Computed values

r²SCAN predicts that the interstitial-type Frank partial dislocation in AlAs (F4̄3m, #216) ((111) stacking fault bounded by 1/3⟨111⟩ partials running along ⟨110⟩, minimum-energy core found, arrayed dipoles with a core-to-core spacing of 19 Å) (remark: not checked against measurements; the cell has little or no gap, so it may not be converged) has a shortest Al-As bond length at the As core of 2.36 Å, a length of the most extended aluminum–arsenic bond at the arsenic core of 2.66 Å, a minimum As-As bond length at the As core of 2.45 Å and a maximum As–As bond length at the As core of 2.52 Å.